Computed values

Ga3B3N5As (space group P3m1), biaxially strained by -1.6% in the (0001) plane / PBE+D3(BJ) (remark: doubtful) / N(E) within ~0.4 eV of EF: 0.115 states/eV per atom
cubic Ag2O (space group Pn-3m), -0.8% biaxial strain in the (110) plane / revPBE+D3(BJ) (remark: doubtful: the gap is so narrow that the bands may be crossed or inverted) / calculated band gap: 0.09 eV [observed: unstrained Ag2O (Pn-3m): band gap = 1.35 eV (approximate)]
2H-SiC / r2SCAN meta-GGA / ΔE relative to R3m: 4.17 meV atom⁻¹
AgBiMn2O6 (space group Cmmm) / r2SCAN meta-GGA / calculated gap between occupied and unoccupied bands at the sampled k-points (may overestimate the band gap, reported as 0 below 0.1 eV): 0.00 eV
MgPbSn2O6 (space group R3) / GGA-PBE / E_f: -1.69 eV/atom
Co3NiC2 (space group Pm), biaxially strained by -2.4% in the (001) plane / GGA-PBEsol / first-shell Ni bond distance (max.): 1.913 Å / lattice strain perpendicular to the (001) planes: 3.019 %
rock-salt TiN (space group Fm-3m) / GGA-PBEsol (remark: without LO-TO splitting) / highest optical phonon frequency at Γ: 538 1/cm
MnCoPtCu (space group Pmmm) / MACE-MPA-0 (machine-learned potential) / average volume per atom: 13.2 Å³ per atom